Chevrel-phase NdMo6Se8: calculated and measured properties

### Band gap
| source | value | notes |
|---|---|---|
| DFT-PBEsol | 0.00 eV | calculated |
| expt. | 0 eV | Chevrel, a metal, no gap |

### Lattice constant c
| source | value | notes |
|---|---|---|
| DFT-PBEsol | 11.93 Å | calculated |
| expt. | 11.93 Å | rhombohedral, hexagonal axes |

### Lattice constant a
| source | value | notes |
|---|---|---|
| DFT-PBEsol | 9.348 Å | calculated |
| expt. | 9.47 Å | rhombohedral, hexagonal axes |